Computed values

Sr2ZnCdC4N8 [Amm2] by GGA-PBEsol (remark: doubtful: the cell and its end members may not have kept one structure) => energy of mixing ΔE_mix (reference states: SrZnC₂N₄ and SrCdC₂N₄, both in space group Cmcm) 8.286 meV/atom